formula  symmetry  system  theory  remark  binding energy (positive if they attract) [eV]
molybdenum (Mo)  Im-3m  substitutional-interstitial Cl-N pair (Cl on the Mo site), 108-atom host supercell, defects separated by 3.79 Å, no host atom adjacent to both, 6 molybdenum atoms next to the nitrogen  r²SCAN  not checked against measurements; the interaction reaches far, so further shells and periodic images may matter  0.316
Ru  P63/mmc  Si-Si pair (Si on Ru's site), 96-site supercell, 3.82 Å apart, on lattice sites 3.79 Å apart, sharing 4 host neighbours  r²SCAN  this method missed its lab check on indium's pairs in Cu and Ag; the interaction reaches far, so further shells and periodic images may matter  0.006